Relaxed structures from a DFT study of an O vacancy near the interface of amorphous Al2O3 on SnO(001)

They can include metastable forms and reference structures, such as a clean host or a free molecule. Learned potentials proposed many of the starting structures, and made any amorphous part.

A periodic cell (Al50O122Sn48, charge +2), relaxed in r2SCAN+rVV10:
220
Lattice="10.7281 0 0 0 10.7281 0 0 0 28.4067" pbc="T T T"
Sn 1.77 2.045 1.597
Sn 7.133 1.983 1.589
Sn 4.5 4.656 1.575
Sn 9.95 4.734 1.565
Sn 7.224 7.388 1.557
Sn 9.812 10.094 1.564
Sn 1.851 7.382 1.782
Sn 4.439 10.035 1.791
O 8.528 3.371 2.639
O 5.912 6 2.703
O 8.596 6.061 2.731
O 5.818 8.689 2.746
O 5.751 0.617 2.79
O 0.411 0.732 2.784
O 3.091 0.659 2.789
O 8.409 0.718 2.83
O 3.157 3.338 2.83
O 5.845 3.298 2.799
O 0.472 3.411 2.846
O 3.226 6.025 2.813
O 8.505 8.745 2.792
O 0.452 8.781 2.779
O 0.559 6.09 2.856
O 3.161 8.717 2.942
Sn 4.469 2.024 3.949
Sn 9.812 2.06 3.905
Sn 7.237 4.682 3.85
Sn 4.58 7.306 3.949
Sn 9.85 7.407 3.929
Sn 7.176 10.052 3.938
Sn 1.846 4.67 3.983
Sn 1.72 10.116 3.964
Sn 7.174 1.934 6.444
Sn 4.558 4.607 6.448
Sn 9.918 4.632 6.429
Sn 1.852 7.309 6.444
Sn 7.212 7.308 6.444
Sn 9.835 9.994 6.449
Sn 1.821 1.937 6.451
Sn 4.474 9.975 6.458
O 8.56 3.28 7.547
O 0.443 0.603 7.579
O 3.122 0.584 7.607
O 5.805 0.586 7.583
O 8.483 0.602 7.604
O 0.511 3.285 7.605
O 3.2 3.265 7.572
O 5.88 3.268 7.623
O 5.912 5.947 7.591
O 0.55 5.967 7.594
O 3.229 5.95 7.569
O 8.586 5.97 7.569
O 3.156 8.632 7.635
O 5.833 8.632 7.578
O 8.518 8.649 7.617
O 0.464 8.651 7.558
Sn 9.863 1.942 8.733
Sn 1.874 4.616 8.736
Sn 7.246 4.614 8.736
Sn 4.534 7.282 8.748
Sn 9.898 7.3 8.739
Sn 4.501 1.924 8.755
Sn 1.79 9.976 8.751
Sn 7.157 9.979 8.753
Sn 1.838 1.819 11.235
Sn 4.644 4.546 11.248
Sn 9.969 4.48 11.218
Sn 7.179 1.858 11.291
Sn 1.935 7.235 11.26
Sn 7.185 7.25 11.267
Sn 4.451 9.911 11.326
Sn 9.81 9.934 11.26
O 0.408 0.514 12.34
O 3.273 3.169 12.279
O 8.658 5.877 12.316
O 5.775 0.538 12.427
O 8.443 0.488 12.433
O 0.571 3.177 12.406
O 8.613 3.188 12.361
O 0.613 5.865 12.373
O 3.299 5.877 12.354
O 5.984 5.889 12.427
O 0.443 8.536 12.352
O 5.835 8.588 12.415
O 3.087 0.514 12.466
O 5.93 3.219 12.484
O 8.52 8.53 12.509
O 3.139 8.559 12.527
Sn 9.929 7.176 13.354
Sn 1.976 4.479 13.502
Sn 4.492 1.887 13.612
Sn 9.899 1.868 13.594
Sn 7.299 4.539 13.592
Sn 4.55 7.201 13.647
Sn 1.757 9.924 13.631
Sn 7.13 9.924 13.615
O 10.466 4.553 15.642
Al 10.387 6.512 15.916
O 1.494 6.241 16.084
O 3.062 8.789 16.439
Al 1.341 4.523 16.586
O 0.078 8.187 16.677
O 8.918 6.05 16.936
O 2.565 3.457 17.029
Al 1.863 7.704 16.984
Al 9.5 4.37 17.123
O 8.849 0.034 17.335
O 0.526 1.605 17.331
O 8.598 2.958 17.594
Al 3.836 9.773 17.618
O 5.779 4.03 17.697
Al 9.838 9.279 17.662
Al 2.155 1.989 17.835
O 3.361 0.692 17.926
Al 9.661 1.51 17.907
O 8.28 8.526 18.001
O 5.619 9.391 18.014
O 0.252 4.692 18.086
Al 7.298 10.203 18.22
Al 6.927 2.961 18.401
Al 8.325 6.831 18.41
O 4.33 6.675 18.526
O 6.667 1.221 18.738
O 1.687 7.09 18.683
O 6.726 6.62 18.953
Al 5.502 7.889 19.012
Al 5.703 5.127 19.051
O 3.011 9.305 19.136
O 10.67 9.42 19.238
Al 0.458 5.902 19.403
O 9.545 1.233 19.63
O 9.418 6.169 19.622
O 2.163 1.938 19.706
Al 3.196 6.148 19.73
Al 2.977 0.27 19.849
O 7.047 4.056 19.839
Al 1.532 8.57 19.961
O 7.636 10.107 20.012
O 1.85 5.002 20.237
Al 6.383 0.771 20.507
O 4.532 5.132 20.474
Al 9.494 10.068 20.479
O 4.518 0.573 20.703
O 5.64 8.381 20.747
Al 2.054 3.291 20.846
O 0.5 7.268 20.817
Al 9.935 2.024 21.101
O 2.949 7.339 21.079
O 1.843 9.99 21.128
O 8.897 8.46 21.349
Al 9.374 6.674 21.398
O 6.205 2.282 21.484
O 0.53 3.04 21.647
Al 7.205 3.877 21.606
Al 7.184 8.991 21.572
O 10.007 0.398 21.865
O 8.801 3.132 21.887
O 3.513 3.155 21.861
O 7.821 5.787 21.938
Al 4.411 7.908 21.948
Al 4.578 1.781 22.017
Al 1.443 6.417 22.113
O 6.805 10.662 22.159
Al 4.296 4.834 22.261
O 10.538 5.578 22.397
O 4.94 6.483 22.783
Al 2.047 9.471 22.782
Al 10.069 3.897 22.963
O 2.584 5.277 22.96
O 3.81 9.198 23.019
O 5.971 4.309 23.069
O 6.867 8.223 23.146
Al 6.684 6.323 23.183
O 1.446 7.838 23.275
Al 10.458 0.571 23.563
O 4.352 1.067 23.625
Al 7.355 0.598 23.655
O 1.314 10.598 23.903
O 10.449 2.282 23.995
O 7.244 2.242 24.212
O 8.916 10.676 24.185
O 9.088 4.397 24.398
Al 4.635 9.97 24.387
Al 5.824 3.347 24.726
O 3.961 3.654 24.724
Al 2.619 4.81 24.685
O 7.096 6.599 24.898
Al 6.908 8.409 24.94
O 6.376 10.391 24.887
Al 1.422 7.428 24.975
Al 3.69 1.833 25.151
O 1.046 4.276 25.282
O 5.115 8.408 25.338
Al 8.36 3.002 25.456
O 2.865 6.424 25.473
O 10.652 6.707 25.531
Al 0.445 2.518 25.639
O 3.587 10.592 25.707
O 2.055 1.8 25.761
Al 10.072 5.009 25.755
Al 1.625 10.709 25.848
O 1.419 8.889 25.872
O 5.235 2.015 25.993
O 6.939 4.006 25.963
Al 9.059 10.573 25.969
O 10.652 0.562 26.072
O 8.433 8.832 26.075
Al 7.033 5.691 26.402
Al 4.299 7.183 26.351
Al 6.277 0.72 26.467
O 7.975 1.121 26.531
O 9.807 3.302 26.513
Al 9.556 7.53 26.718
O 8.738 5.955 26.921
O 5.528 6.219 27.083
Al 3.828 9.987 27.426
O 3.421 8.23 27.504
Al 1.566 8.65 27.646
O 2.093 10.372 27.782
O 10.63 8.143 27.951

A periodic cell (Al50O122Sn48, charge +2), relaxed in r2SCAN+rVV10:
220
Lattice="10.7281 0 0 0 10.7281 0 0 0 28.4067" pbc="T T T"
Sn 7.277 2.208 1.529
Sn 7.294 7.521 1.504
Sn 1.852 2.186 1.591
Sn 4.579 4.772 1.555
Sn 10.037 4.859 1.587
Sn 9.874 10.26 1.556
Sn 4.516 10.2 1.719
Sn 1.837 7.479 1.793
O 5.845 0.78 2.617
O 5.845 8.851 2.614
O 3.188 0.772 2.701
O 8.654 3.542 2.671
O 3.245 6.16 2.73
O 5.96 6.161 2.651
O 8.643 6.217 2.657
O 8.531 8.891 2.727
O 0.513 0.853 2.756
O 8.508 0.877 2.772
O 0.587 3.518 2.825
O 3.258 3.455 2.796
O 5.954 3.466 2.78
O 0.49 8.88 2.78
O 3.209 8.854 2.754
O 0.586 6.186 2.881
Sn 7.306 4.851 3.849
Sn 4.589 2.152 3.906
Sn 9.908 2.185 3.918
Sn 4.629 7.459 3.865
Sn 9.862 7.546 3.926
Sn 1.803 10.236 3.923
Sn 7.227 10.218 3.863
Sn 1.934 4.781 3.988
Sn 1.889 2.037 6.438
Sn 7.249 2.058 6.427
Sn 4.639 4.72 6.437
Sn 9.999 4.729 6.426
Sn 1.902 7.404 6.43
Sn 7.262 7.424 6.429
Sn 4.515 10.083 6.43
Sn 9.878 10.09 6.433
O 0.498 0.69 7.54
O 5.861 0.707 7.527
O 3.288 3.368 7.539
O 8.651 3.388 7.54
O 3.295 6.054 7.54
O 8.653 6.077 7.527
O 0.5 8.736 7.531
O 3.172 0.683 7.599
O 8.537 0.707 7.581
O 0.596 3.372 7.603
O 5.965 3.389 7.614
O 0.621 6.055 7.59
O 5.978 6.066 7.582
O 3.189 8.729 7.609
O 5.866 8.749 7.554
O 8.557 8.757 7.609
Sn 4.573 2.027 8.727
Sn 9.933 2.029 8.716
Sn 1.957 4.709 8.721
Sn 7.324 4.729 8.72
Sn 4.584 7.393 8.726
Sn 9.948 7.394 8.72
Sn 1.833 10.068 8.726
Sn 7.195 10.094 8.725
Sn 1.898 1.879 11.218
Sn 10.035 4.529 11.207
Sn 4.701 4.633 11.234
Sn 7.238 1.937 11.271
Sn 1.978 7.292 11.261
Sn 7.23 7.339 11.256
Sn 4.492 9.997 11.31
Sn 9.848 9.979 11.254
O 0.462 0.551 12.323
O 3.338 3.247 12.269
O 8.705 5.933 12.285
O 8.49 0.546 12.424
O 5.826 0.632 12.412
O 0.637 3.215 12.412
O 8.683 3.248 12.37
O 0.665 5.904 12.395
O 3.346 5.944 12.376
O 6.034 5.99 12.434
O 0.476 8.575 12.374
O 5.872 8.686 12.411
O 3.137 0.593 12.482
O 5.995 3.314 12.472
O 3.177 8.633 12.518
O 8.554 8.583 12.549
Sn 9.963 7.213 13.345
Sn 2.04 4.522 13.489
Sn 9.953 1.909 13.576
Sn 4.556 1.969 13.595
Sn 7.356 4.616 13.568
Sn 4.603 7.286 13.631
Sn 1.799 9.991 13.612
Sn 7.166 10.009 13.606
O 10.453 4.493 15.641
Al 10.357 6.459 15.883
O 1.462 6.196 16.099
O 3.026 8.744 16.489
Al 1.333 4.471 16.556
O 0.045 8.131 16.708
O 8.896 5.984 16.93
Al 1.82 7.654 16.988
O 2.54 3.419 17.088
Al 9.489 4.308 17.112
O 0.502 1.536 17.401
O 8.817 10.719 17.377
O 8.583 2.908 17.64
O 5.755 3.981 17.698
Al 9.801 9.229 17.665
Al 3.797 9.729 17.65
Al 2.126 1.948 17.873
O 3.334 0.648 17.991
Al 9.634 1.457 17.957
O 8.24 8.468 17.989
O 5.579 9.336 18.04
O 0.233 4.634 18.087
Al 7.262 10.137 18.212
Al 6.894 2.906 18.395
Al 8.291 6.769 18.385
O 4.313 6.586 18.549
O 1.677 7.034 18.701
O 6.627 1.169 18.757
Al 5.652 5.073 19.049
O 6.704 6.557 18.977
Al 5.47 7.82 19.011
O 2.986 9.254 19.183
O 10.626 9.374 19.255
Al 0.426 5.848 19.385
O 9.385 6.118 19.614
O 9.515 1.161 19.692
Al 3.152 6.091 19.738
O 2.124 1.89 19.755
Al 2.944 0.226 19.875
O 6.981 3.97 19.86
Al 1.48 8.537 19.959
O 7.597 10.03 20.003
O 1.799 4.952 20.279
Al 6.335 0.71 20.505
O 4.479 5.046 20.487
Al 9.447 10.016 20.493
O 4.48 0.522 20.751
O 0.466 7.237 20.811
O 5.583 8.3 20.755
Al 2.021 3.239 20.881
O 2.923 7.261 21.117
Al 9.895 1.938 21.17
O 1.792 9.945 21.156
Al 9.346 6.622 21.373
O 8.853 8.391 21.355
Al 7.135 8.891 21.533
O 6.197 2.187 21.572
Al 7.166 3.811 21.606
O 0.501 2.961 21.712
O 3.478 3.081 21.91
O 8.756 3.065 21.946
O 7.777 5.698 21.936
O 9.91 0.324 21.954
Al 4.376 7.841 21.985
Al 4.546 1.705 22.084
Al 1.425 6.376 22.09
O 6.766 10.559 22.122
Al 4.24 4.763 22.265
O 10.52 5.534 22.346
O 4.912 6.389 22.791
Al 2.006 9.419 22.803
Al 10.081 3.883 22.917
O 2.531 5.21 22.979
O 5.923 4.184 23.13
O 6.819 8.146 23.132
O 3.77 9.132 23.075
Al 6.656 6.267 23.176
O 1.399 7.785 23.28
Al 7.411 0.403 23.579
Al 10.404 0.48 23.665
O 4.286 1.006 23.708
O 1.291 10.548 23.943
O 10.276 2.222 24.053
O 9.124 4.482 24.321
O 8.89 10.513 24.272
O 7.246 1.956 24.48
Al 4.577 9.9 24.47
Al 2.546 4.759 24.706
Al 5.671 3.381 24.798
O 3.861 3.591 24.797
O 6.338 10.317 24.816
O 7.038 6.507 24.884
Al 6.861 8.31 24.934
Al 1.389 7.378 24.978
Al 3.63 1.755 25.244
Al 8.427 3.128 25.211
O 0.995 4.177 25.313
O 5.084 8.346 25.378
O 2.817 6.366 25.474
O 10.644 6.637 25.559
Al 0.365 2.419 25.682
O 1.98 1.705 25.799
Al 10.077 4.96 25.788
O 6.954 3.955 25.863
O 1.399 8.819 25.894
Al 1.545 10.627 25.918
O 3.635 10.563 25.875
Al 6.546 0.983 25.985
O 8.358 8.639 26.013
O 10.571 0.487 26.055
O 5.186 2.01 26.067
Al 9.025 10.347 26.095
Al 6.994 5.622 26.4
Al 4.242 7.118 26.374
O 9.697 3.235 26.458
Al 9.468 7.414 26.709
O 7.863 0.578 26.935
O 8.704 5.827 26.89
O 5.457 6.088 27.027
O 3.357 8.148 27.528
Al 3.62 9.895 27.564
Al 1.425 8.534 27.701
O 1.915 10.28 27.809
O 10.456 8.16 27.896

A periodic cell (Al50O122Sn48, charge +2, net moment 2 μB), relaxed in r2SCAN+rVV10:
220
Lattice="10.7281 0 0 0 10.7281 0 0 0 28.4067" pbc="T T T"
Sn 7.168 2.034 1.594
Sn 1.793 2.08 1.607
Sn 4.53 4.684 1.58
Sn 9.975 4.767 1.575
Sn 7.236 7.42 1.554
Sn 9.814 10.136 1.576
Sn 1.851 7.419 1.791
Sn 4.44 10.078 1.785
O 8.567 3.412 2.655
O 5.931 6.034 2.705
O 8.614 6.097 2.723
O 5.814 8.721 2.722
O 3.097 0.695 2.795
O 5.763 0.653 2.77
O 0.422 0.766 2.778
O 8.428 0.754 2.844
O 5.88 3.338 2.813
O 3.191 3.374 2.831
O 3.236 6.063 2.794
O 0.449 8.811 2.784
O 8.503 8.779 2.791
O 0.509 3.442 2.85
O 0.572 6.121 2.867
O 3.161 8.755 2.927
Sn 9.838 2.094 3.916
Sn 7.26 4.722 3.86
Sn 4.592 7.343 3.94
Sn 9.854 7.442 3.931
Sn 7.175 10.086 3.936
Sn 4.496 2.056 3.955
Sn 1.874 4.706 3.984
Sn 1.727 10.15 3.969
Sn 7.195 1.966 6.447
Sn 9.938 4.66 6.442
Sn 7.231 7.333 6.448
Sn 1.833 1.974 6.454
Sn 4.575 4.642 6.453
Sn 1.865 7.339 6.451
Sn 4.484 10.006 6.452
Sn 9.847 10.02 6.454
O 0.456 0.632 7.581
O 3.133 0.62 7.609
O 5.818 0.616 7.579
O 8.495 0.628 7.613
O 0.528 3.316 7.623
O 3.219 3.301 7.58
O 5.899 3.299 7.628
O 8.582 3.308 7.561
O 0.568 5.996 7.606
O 3.244 5.987 7.578
O 5.929 5.978 7.603
O 8.605 5.993 7.582
O 0.477 8.678 7.568
O 3.167 8.665 7.64
O 5.845 8.661 7.575
O 8.531 8.675 7.63
Sn 9.879 1.966 8.739
Sn 1.894 4.647 8.743
Sn 7.261 4.641 8.742
Sn 4.55 7.318 8.748
Sn 9.913 7.328 8.747
Sn 4.518 1.954 8.75
Sn 1.805 10.009 8.751
Sn 7.166 10.007 8.751
Sn 1.853 1.841 11.228
Sn 9.98 4.496 11.212
Sn 4.653 4.573 11.239
Sn 7.195 1.878 11.281
Sn 1.944 7.258 11.256
Sn 7.197 7.273 11.259
Sn 4.464 9.938 11.318
Sn 9.825 9.949 11.257
O 0.426 0.529 12.334
O 3.286 3.196 12.273
O 8.666 5.891 12.309
O 8.459 0.503 12.425
O 5.792 0.564 12.421
O 0.583 3.192 12.402
O 8.627 3.204 12.36
O 0.622 5.881 12.369
O 3.308 5.903 12.353
O 5.992 5.916 12.422
O 0.454 8.552 12.361
O 5.847 8.614 12.407
O 3.103 0.541 12.463
O 5.943 3.245 12.468
O 8.532 8.544 12.508
O 3.151 8.586 12.519
Sn 9.937 7.187 13.352
Sn 1.988 4.499 13.496
Sn 4.509 1.914 13.604
Sn 9.912 1.884 13.588
Sn 7.308 4.559 13.582
Sn 4.562 7.227 13.638
Sn 1.772 9.947 13.627
Sn 7.143 9.946 13.608
O 10.459 4.535 15.639
Al 10.379 6.494 15.911
O 1.485 6.223 16.086
O 3.053 8.769 16.441
Al 1.333 4.504 16.583
O 0.07 8.169 16.678
O 8.911 6.03 16.933
O 2.555 3.435 17.026
Al 1.853 7.685 16.985
Al 9.492 4.35 17.12
O 8.838 0.014 17.336
O 0.517 1.582 17.334
O 8.59 2.938 17.595
Al 3.826 9.753 17.619
O 5.771 4.01 17.695
Al 9.828 9.26 17.661
Al 2.145 1.968 17.834
O 3.352 0.672 17.928
Al 9.651 1.489 17.908
O 8.27 8.505 17.999
O 5.609 9.37 18.015
O 0.244 4.67 18.084
Al 7.288 10.181 18.218
Al 6.918 2.94 18.399
Al 8.315 6.81 18.407
O 4.322 6.651 18.527
O 6.656 1.2 18.738
O 1.679 7.069 18.684
O 6.717 6.597 18.955
Al 5.493 7.866 19.01
Al 5.692 5.105 19.051
O 3.001 9.284 19.137
O 10.66 9.398 19.239
Al 0.449 5.88 19.401
O 9.533 1.21 19.631
O 9.408 6.146 19.62
O 2.153 1.917 19.706
Al 3.186 6.127 19.73
Al 2.966 0.249 19.849
O 7.034 4.03 19.84
Al 1.522 8.548 19.961
O 7.626 10.084 20.01
O 1.839 4.981 20.238
Al 6.37 0.75 20.505
O 4.52 5.108 20.473
Al 9.484 10.045 20.479
O 4.505 0.55 20.707
O 5.628 8.358 20.746
Al 2.044 3.27 20.846
O 0.49 7.246 20.816
Al 9.925 1.999 21.102
O 2.939 7.318 21.08
O 1.834 9.967 21.13
O 8.887 8.436 21.347
Al 9.363 6.651 21.395
O 6.192 2.257 21.492
O 0.518 3.02 21.643
Al 7.194 3.852 21.606
Al 7.173 8.966 21.566
O 10.001 0.374 21.867
O 3.502 3.13 21.864
O 8.788 3.103 21.891
O 7.811 5.761 21.935
Al 4.565 1.754 22.024
Al 4.401 7.886 21.95
Al 1.432 6.394 22.112
O 6.793 10.637 22.153
Al 4.284 4.811 22.26
O 10.526 5.555 22.395
O 4.929 6.459 22.782
Al 2.037 9.447 22.782
Al 10.06 3.874 22.961
O 2.573 5.255 22.959
O 3.8 9.174 23.027
O 5.961 4.286 23.07
O 6.856 8.198 23.141
Al 6.673 6.297 23.18
O 1.433 7.815 23.274
Al 10.455 0.548 23.566
Al 7.353 0.576 23.641
O 4.332 1.041 23.636
O 1.312 10.575 23.907
O 10.445 2.26 23.992
O 7.226 2.212 24.222
O 8.908 10.653 24.18
O 9.078 4.373 24.395
Al 4.618 9.947 24.399
Al 5.811 3.332 24.726
O 3.949 3.633 24.726
Al 2.608 4.791 24.684
O 7.084 6.572 24.893
Al 6.898 8.38 24.933
O 6.366 10.372 24.873
Al 1.408 7.406 24.975
Al 3.677 1.816 25.16
O 1.036 4.254 25.282
O 5.109 8.389 25.342
Al 8.352 2.983 25.453
O 2.853 6.404 25.47
O 10.636 6.684 25.526
Al 0.436 2.496 25.638
O 3.595 10.574 25.743
O 2.044 1.775 25.766
Al 10.06 4.986 25.755
O 1.41 8.864 25.874
Al 1.612 10.684 25.857
O 5.221 2.001 26.004
O 6.929 3.983 25.961
Al 9.052 10.543 25.964
O 10.641 0.54 26.062
O 8.414 8.807 26.064
Al 4.285 7.164 26.35
Al 6.287 0.713 26.413
Al 7.019 5.668 26.4
O 7.976 1.096 26.531
O 9.797 3.279 26.51
Al 9.533 7.503 26.713
O 8.723 5.926 26.914
O 5.513 6.196 27.075
O 3.406 8.207 27.504
Al 3.778 9.959 27.462
Al 1.532 8.619 27.655
O 2.05 10.347 27.784
O 10.595 8.123 27.942

A periodic cell (Al50O122Sn48, charge +2), relaxed in r2SCAN+rVV10:
220
Lattice="10.7281 0 0 0 10.7281 0 0 0 28.4067" pbc="T T T"
Sn 1.825 2.146 1.647
Sn 7.217 2.136 1.585
Sn 4.552 4.747 1.588
Sn 9.997 4.815 1.598
Sn 7.257 7.492 1.561
Sn 9.838 10.21 1.609
Sn 1.827 7.481 1.832
Sn 4.481 10.161 1.861
O 5.807 0.742 2.747
O 8.607 3.484 2.681
O 5.936 6.119 2.698
O 8.62 6.165 2.689
O 5.822 8.806 2.721
O 0.468 0.816 2.797
O 3.142 0.751 2.803
O 8.473 0.817 2.819
O 3.221 3.434 2.829
O 5.91 3.429 2.818
O 3.227 6.14 2.76
O 0.463 8.848 2.826
O 8.51 8.84 2.793
O 0.546 3.486 2.851
O 0.568 6.16 2.871
O 3.174 8.823 2.874
Sn 9.866 2.152 3.948
Sn 7.281 4.802 3.879
Sn 4.603 7.396 3.943
Sn 4.545 2.148 3.982
Sn 1.896 4.763 4.006
Sn 9.843 7.49 3.962
Sn 1.746 10.209 4.005
Sn 7.216 10.168 3.954
Sn 1.848 2.014 6.472
Sn 7.207 2.022 6.46
Sn 4.608 4.691 6.47
Sn 9.969 4.699 6.455
Sn 1.877 7.38 6.463
Sn 7.237 7.388 6.462
Sn 4.48 10.052 6.467
Sn 9.843 10.059 6.468
O 0.456 0.667 7.572
O 3.131 0.658 7.623
O 5.818 0.671 7.565
O 8.495 0.672 7.612
O 0.558 3.349 7.641
O 3.249 3.343 7.569
O 5.927 3.354 7.647
O 8.612 3.353 7.559
O 0.596 6.03 7.615
O 3.269 6.03 7.571
O 5.955 6.031 7.613
O 8.63 6.042 7.562
O 0.472 8.711 7.563
O 3.163 8.706 7.648
O 5.838 8.714 7.577
O 8.528 8.721 7.643
Sn 9.891 2.002 8.746
Sn 4.532 1.998 8.76
Sn 1.925 4.686 8.752
Sn 7.294 4.693 8.75
Sn 4.559 7.363 8.758
Sn 9.923 7.364 8.752
Sn 1.798 10.044 8.759
Sn 7.16 10.059 8.758
Sn 1.859 1.859 11.237
Sn 10.004 4.509 11.217
Sn 7.195 1.911 11.293
Sn 4.676 4.602 11.254
Sn 1.956 7.275 11.272
Sn 7.198 7.311 11.268
Sn 4.453 9.967 11.334
Sn 9.809 9.969 11.264
O 0.415 0.542 12.339
O 3.305 3.219 12.285
O 8.682 5.913 12.295
O 8.447 0.526 12.443
O 5.782 0.599 12.436
O 0.603 3.203 12.43
O 8.648 3.228 12.374
O 0.645 5.892 12.398
O 3.325 5.919 12.383
O 6.012 5.956 12.449
O 0.446 8.566 12.368
O 5.839 8.652 12.426
O 3.091 0.566 12.497
O 5.96 3.281 12.503
O 3.145 8.607 12.549
O 8.522 8.566 12.55
Sn 9.937 7.202 13.342
Sn 2.01 4.507 13.498
Sn 4.514 1.94 13.618
Sn 9.913 1.896 13.591
Sn 7.33 4.591 13.586
Sn 1.756 9.969 13.629
Sn 7.131 9.978 13.622
Sn 4.575 7.255 13.652
O 10.44 4.501 15.621
Al 10.347 6.465 15.871
O 1.452 6.202 16.078
Al 1.322 4.475 16.534
O 3.019 8.747 16.46
O 0.037 8.137 16.683
O 8.884 5.993 16.91
Al 1.812 7.661 16.966
O 2.533 3.424 17.06
Al 9.476 4.318 17.092
O 8.799 10.722 17.331
O 0.499 1.537 17.36
O 8.568 2.914 17.601
Al 9.79 9.236 17.635
Al 3.791 9.732 17.623
O 5.751 3.998 17.676
Al 2.124 1.948 17.837
Al 9.623 1.461 17.897
O 3.338 0.654 17.957
O 8.231 8.476 17.966
O 5.57 9.341 18.012
O 0.224 4.638 18.065
Al 7.247 10.15 18.187
Al 6.885 2.914 18.372
Al 8.283 6.779 18.367
O 4.314 6.599 18.532
O 6.608 1.181 18.742
O 1.673 7.042 18.676
Al 5.648 5.08 19.037
O 6.7 6.566 18.973
Al 5.468 7.833 18.998
O 2.967 9.268 19.153
O 10.623 9.387 19.221
Al 0.422 5.856 19.361
O 9.492 1.168 19.627
O 9.384 6.128 19.586
O 2.133 1.896 19.718
Al 3.149 6.105 19.717
Al 2.94 0.232 19.85
O 6.973 3.966 19.841
Al 1.474 8.546 19.941
O 7.582 10.038 19.971
O 1.8 4.967 20.253
Al 9.433 10.02 20.448
Al 6.325 0.729 20.498
O 4.464 5.044 20.467
O 5.568 8.334 20.734
O 4.465 0.508 20.751
Al 2.028 3.249 20.84
O 0.46 7.25 20.784
Al 9.889 1.957 21.088
O 2.918 7.279 21.088
O 1.795 9.957 21.148
Al 9.338 6.631 21.346
O 8.853 8.408 21.32
Al 7.135 8.925 21.509
O 6.143 2.205 21.566
O 0.49 2.977 21.625
Al 7.164 3.815 21.589
O 9.924 0.34 21.876
O 3.46 3.074 21.909
O 8.761 3.064 21.898
O 7.79 5.709 21.898
Al 4.368 7.86 21.967
Al 4.508 1.679 22.09
Al 1.416 6.381 22.056
O 6.806 10.603 22.104
Al 4.238 4.768 22.251
O 10.52 5.534 22.307
O 4.891 6.406 22.767
Al 1.988 9.43 22.797
Al 10.091 3.872 22.869
O 2.513 5.224 22.96
O 5.955 4.253 23.07
Al 6.645 6.251 23.131
O 6.812 8.136 23.069
O 3.75 9.136 23.087
O 1.403 7.786 23.245
Al 7.378 0.537 23.578
Al 10.393 0.517 23.563
O 4.2 0.948 23.74
O 10.437 2.233 23.995
O 1.21 10.501 23.964
O 7.263 2.144 24.275
O 9.19 4.456 24.309
O 8.881 10.657 24.254
Al 4.619 9.859 24.469
Al 5.817 3.363 24.72
O 3.917 3.645 24.691
Al 2.581 4.785 24.683
O 6.366 10.301 24.713
O 7.09 6.518 24.83
Al 1.459 7.378 24.934
Al 6.902 8.313 24.851
Al 3.668 1.905 25.19
Al 8.408 3.143 25.226
O 5.117 8.29 25.293
O 1.086 4.151 25.386
O 2.873 6.372 25.465
O 10.713 6.635 25.496
Al 0.415 2.413 25.658
O 2.052 1.576 25.774
Al 10.129 4.954 25.768
O 6.993 4.019 25.857
O 8.403 8.671 25.939
O 1.577 8.821 25.851
O 5.248 2.124 25.957
Al 1.382 10.598 25.956
Al 8.902 10.439 26.06
O 10.491 0.522 26.166
Al 6.081 0.631 26.207
O 4.356 10.581 26.231
O 9.728 3.216 26.427
Al 7.054 5.672 26.37
Al 4.306 7.119 26.363
Al 9.537 7.449 26.624
O 8.774 5.867 26.848
O 7.623 0.514 26.901
O 5.547 6.153 27.052
O 3.427 8.124 27.558
Al 1.535 8.491 27.678
Al 3.704 9.867 27.705
O 1.989 10.27 27.74
O 10.563 8.151 27.806
